[HISS] alpha-quartz SiO₂, vacancy–carbon complex (Va_O–C_Si), net spin 0 μB at charge +2 and 1 μB at charge +1, in a metastable form at charge +2 (remark: one charge is never the lowest (negative U); such values missed their lab check): vertical emission energy if radiative (electron capture at charge +2) = 2.12 eV, vertical photoionization energy (electron release from charge +1) = 7.60 eV, vertical emission energy if radiative (hole capture at charge +1) = 1.37 eV, vertical photoionization energy (hole release from charge +2) = 6.86 eV
[ωB97M-V/SMD//B3LYP-D4] first intermediate along the pathway for aqueous In–N cleavage by H₃PO₄ in InN modeled as the In(OH)₂(H₂O)-NH₂ cluster, 3 further explicit waters, etchant at 1 mol/L, a path on which the metal first binds the new group; at this point: with the bond whole and a new group other than water on the metal: In-N Wiberg bond order (bond to the leaving group) = 0.35, intrinsic atomic orbital charge on the central In = 1.57 e, intrinsic atomic orbital charge on the leaving N = -0.81 e